Compound & System & Functional & Remark & Transition level above valence band of amorphous InGa3Zn2O8 (+2/0) [eV] \\
\hline
O vacancy decorated with 2 H atoms near the amorphous Al2O3/amorphous InGa3Zn2O8 interface & 0.3 Å into the amorphous InGa3Zn2O8 from interface 1 & HISS & one site in one model; one charge is only metastable; the glass itself may hold the carrier; the same calculation in HSE06 missed its lab check & 3.97 \\
an O vacancy near the interface of amorphous HfO2 on amorphous InGa3Zn2O8 & 2.6 Å into the amorphous InGa3Zn2O8 from interface 2, at a site bonded to 1 Ga + 1 In + 1 Zn & HISS & one site in one model; the glass itself may hold the carrier; not converged with the cell's size; a lower structure may be missing; the same calculation in HSE06 missed its lab check & 3.70 \\